Computed values

- strontium nickelate in P63mc: TPSS calculated smallest direct gap 1.522 eV
- Nb2Mo2V3CrC4 in I4mm: SevenNet-0 (machine-learned potential) transverse speed of sound in a polycrystal 3.185 km/s, elastic Debye temperature 471.3 K
- RuWO5 in Amm2: DFT-PBEsol lowest optical phonon at the zone centre (negative if imaginary) 65.33 cm⁻¹
- Ca2PF in Pmmn: MS1 volume 21.8 Å³/atom
- SrNa2SiS3Se in Cm: rev-vdW-DF2 hole mass (harmonic mean over directions) 1.118 m_e
- PbZn4Se5 in Imm2: HLE17 (remark: doubtful) hole mass (harmonic mean over directions) 0.979 m_e
- Zr2SnAsTe2 in P-4m2: HSE06+D3(BJ) (remark: without LO-TO splitting) top optical phonon 244 cm-1
- Sr2STe in P4/mmm: DFT-r2SCAN (remark: without LO-TO splitting) top optical phonon 170 cm-1
- Ge4Si3C in Pm, biaxially strained by -1.2% in the (100) plane: DFT-HSE06 density of states within about 0.2 eV of the Fermi level 0.052 states/eV per atom, energy relative to the unstrained cell 3.706 meV/atom, mean in-plane stress, positive in tension -2.735 GPa
- BaCu3O4 in Cmmm, [001] axis strained uniaxially by +4.5%: DFT (LDA) density of states within about 0.2 eV of the Fermi level 0.398 states/eV per atom, largest spin moment on one atom 0.000 μB
- InGaAl2N4 in Amm2: PBEsol+D3(BJ) (remark: doubtful: it includes the strain energy of another functional's geometry) energy of formation -0.85 eV/atom
- Mn3Rh in Pm-3m, +2.25% biaxial strain in the (001) plane, other dimensions held: PBEsol+SOC density of states within about 0.2 eV of the Fermi level 1.458 states/eV per atom, largest spin moment on one atom 0.529 μB, largest orbital moment on one atom, in size 0.008 μB; vs experiment: unstrained Mn3Rh (phase not stated): ordered moment 3.6 μB (for Mn, 77 K, neutron diffraction)
- BeCdGeS3O in P1: DFT-r2SCAN (remark: doubtful) hole mass (harmonic mean over directions) 1.577 m_e
- HfTiMoPd in P4mm: DFT-PBEsol energy of formation -0.43 eV/atom
- CoMoN2 in P63mc: DFT (LDA) (remark: doubtful: it includes the strain energy of another functional's geometry) energy of formation -0.46 eV/atom
- Al6NP4As in P3m1: DFT-r2SCAN (remark: without LO-TO splitting) top optical phonon 708 cm-1
- PdPt3Zn4 in P4/mmm, lattice fixed to that of PdAu3Zn4: WC density of states within about 0.2 eV of the Fermi level 0.429 states/eV per atom
- GaBAs2 in R3m, 5 GPa: r2SCAN+D3(BJ) calculated band gap 0.47 eV
- Zn2GeSiAs4 in I-4: DFT-r2SCAN hole mass (harmonic mean over directions) 0.163 m_e
- AgCu2PS4 in Pmn21: DFT (LDA) volume 17.6 Å³/atom
- Fe2Al3Ga in C2, biaxially strained by +0.5% in the (001) plane: CHGNet 0.3.0 (machine-learned potential) energy relative to the unstrained cell 0.415 meV/atom, mean in-plane stress, positive in tension 1.040 GPa
- NaCuHgGeSSe3 in P1, lattice fixed to that of NaCuHgSnSSe3: DFT-PBEsol lowest optical phonon at the zone centre (negative if imaginary) 33.60 cm⁻¹
- Ag3SbO4 in P-43n: DFT-HSE06 highest zone-centre vibration of the computed cell 711.0 cm⁻¹
- GeSi3 in R3m, +1.6% biaxial (0001) strain at constant perpendicular cell length: DFT-HSE06 calculated band gap 1.08 eV